Calculated properties

Compound, Case, Functional, Remark, Result
isolated neutral He–Be diatomic system, "energy: CM frame, scattering: classical, potential: repulsive part, state: lowest found", scalar-relativistic CCSD(T), not checked against measurements, σm at 100 eV 0.545 Å²; σm at 300 eV 0.187 Å²; σm at 1000 eV 0.0422 Å²
isolated neutral Nb–La diatomic system, "energy: CM frame, scattering: classical, potential: repulsive part, state: lowest found", scalar-relativistic r²SCAN, not checked against measurements, σm at 100 eV 5.35 Å²; σm at 300 eV 3.48 Å²; σm at 1000 eV 1.93 Å²; σm at 3000 eV 1.05 Å²
isolated neutral P–Zr diatomic system, "energy: CM frame, scattering: classical, potential: repulsive part, state: lowest found", scalar-relativistic ωB97M-V, not checked against measurements, σm at 100 eV 3.90 Å²; σm at 300 eV 2.34 Å²; σm at 1000 eV 1.12 Å²; σm at 3000 eV 0.535 Å²
isolated neutral Zn–Nb diatomic system, "energy: CM frame, scattering: classical, potential: repulsive part, state: lowest found", scalar-relativistic PBE0, not checked against measurements, σm at 100 eV 4.11 Å²; σm at 300 eV 2.53 Å²; σm at 1000 eV 1.40 Å²; σm at 3000 eV 0.754 Å²
an isolated pair of neutral Na and Si atoms, "lowest electronic state found, classical scattering by the repulsive part of the potential, by centre-of-mass energy", scalar-relativistic ωB97M-V, not checked against measurements, σm at 100 eV 2.35 Å²; σm at 300 eV 1.33 Å²; σm at 1000 eV 0.560 Å²; σm at 3000 eV 0.222 Å²
isolated neutral Tc–W diatomic system, "energy: CM frame, scattering: classical, potential: repulsive part, state: lowest found", scalar-relativistic MP2, "not checked against measurements; less sure, as one determinant describes the pair poorly; far from CCSD(T), as second order isn't enough", σm at 100 eV 4.58 Å²
isolated neutral Mg–Ga diatomic system, "energy: CM frame, scattering: classical, potential: repulsive part, state: lowest found", scalar-relativistic Hartree-Fock, not checked against measurements, σm at 100 eV 2.95 Å²; σm at 300 eV 1.75 Å²; σm at 1000 eV 0.844 Å²; σm at 3000 eV 0.386 Å²
isolated neutral Y–Bi diatomic system, "energy: CM frame, scattering: classical, potential: repulsive part, state: lowest found", scalar-relativistic Hartree-Fock, not checked against measurements, σm at 100 eV 6.09 Å²; σm at 300 eV 3.76 Å²; σm at 1000 eV 2.10 Å²; σm at 3000 eV 1.15 Å²
an isolated pair of neutral K and Cu atoms, "lowest electronic state found, classical scattering by the repulsive part of the potential, by centre-of-mass energy", scalar-relativistic PBE0, not checked against measurements, σm at 100 eV 3.19 Å²; σm at 300 eV 1.88 Å²; σm at 1000 eV 1.00 Å²; σm at 3000 eV 0.491 Å²
isolated neutral Sn–Cs diatomic system, "energy: CM frame, scattering: classical, potential: repulsive part, state: lowest found", scalar-relativistic LDA, not checked against measurements, σm at 100 eV 6.04 Å²; σm at 300 eV 3.77 Å²; σm at 1000 eV 2.12 Å²; σm at 3000 eV 1.13 Å²
isolated neutral S–Pb diatomic system, "energy: CM frame, scattering: classical, potential: repulsive part, state: lowest found", scalar-relativistic MP2, not checked against measurements, σm at 100 eV 4.47 Å²; σm at 300 eV 2.76 Å²; σm at 1000 eV 1.49 Å²; σm at 3000 eV 0.754 Å²
isolated neutral Zn–Rh diatomic system, "energy: CM frame, scattering: classical, potential: repulsive part, state: lowest found", scalar-relativistic MP2, "not checked against measurements; less sure, as one determinant describes the pair poorly", σm at 100 eV 4.13 Å²; σm at 300 eV 2.61 Å²; σm at 1000 eV 1.43 Å²